When Si-site Al (Al_Si) in CePd2Si2 (space group I4/mmm) (-1.6% biaxial strain in the (001) plane, 1/10 doping) is calculated with r2SCAN, the density of states within about 0.4 eV of the Fermi level is 0.981 states/eV per atom, the spin polarisation near the Fermi level is 35.38 % and the largest spin moment on one atom is 0.664 μB.

When HgPb$_3$S$_4$ (space group Pm-3m, no. 221) is calculated with PBE, the density of states within about 0.4 eV of the Fermi level is 0.168 states/eV per atom.

We ran r2SCAN on a free-standing 2D crystal of molybdite (molybdenum trioxide) (2-layer stack) and found that its electron affinity is 6.87 eV. In the lab, MoO3 (Pnma) shows an electron affinity of 6.4 eV.

When GeSSe (space group P3m1, no. 156) is calculated with PBEsol+D3(BJ), the volume is 19.5 Å³/atom.

We ran r2SCAN on Cs2PbSnBr2Cl4 (space group I4/mmm) and found that its volume is 37.2 Å³/atom.

When the (001) facet of FeB-type titanium monosilicide (space group Pnma, no. 62) (12.3 Å slab) is calculated with MS2 (remark: doubtful: it includes the strain energy of another functional's geometry), the surface energy is 2.58 J/m2.

When a sheet of β-GaS (space group P63/mmc) (4 layers) is calculated with PBE0@PBE, the electron affinity is 3.43 eV.

When the (311) surface of Ni (space group Fm-3m) (14.5 Å film) is calculated with LDA, the mean distance to the nearest neighbour is 2.383 Å, the distance between the film's outermost nuclei is 13.19 Å and the shortest distance between two atoms is 2.343 Å.

When the (111) surface of Pd (space group Fm-3m) (9.0 Å film) is calculated with RPBE, the density of states within about 0.2 eV of the Fermi level is 2.179 states/eV per atom.

When the (110) facet of MoGeSi (space group I4mm, no. 107) (6.9 Å slab) is calculated with revPBE, the density of states within about 0.2 eV of the Fermi level is 0.677 states/eV per atom.

When ordered In$_{0.2}$Al$_{0.3}$Ga$_{0.5}$N (space group Pm, no. 6) is calculated with MACE-MPA-0+D3(BJ) (machine-learned potential), the bulk modulus is 224 GPa.

When ordered Sn$_{0.375}$Si$_{0.625}$ (space group P-43m, no. 215) is calculated with PBEsol, the volume is 25.0 Å³/atom.

When Ge7Si5 (space group R3) is calculated with SCAN (remark: doubtful: it includes the strain energy of another functional's geometry), the energy of formation is 0.04 eV/atom.

We ran PBE on ordered Ba$_{0.5}$Sr$_{0.5}$FCl (space group Imma, no. 74) and found that its density is 4.146 g/cm³, its mean distance to the nearest neighbour is 2.768 Å, its lattice constant a is 6.081 Å, its lattice constant b is 6.123 Å, its lattice constant c is 14.37 Å and its mean distance from Sr to its 4 nearest neighbours is 2.518 Å.

We ran PET-MAD-S 1.6 (machine-learned potential) on Ag$_2$CuAl$_2$ (space group Immm, no. 71) and found that its energy of formation is 0.01 eV/atom.

When VSnS2Se2 (space group Pm) is calculated with PBE+D3(BJ), the volume is 21.3 Å³/atom.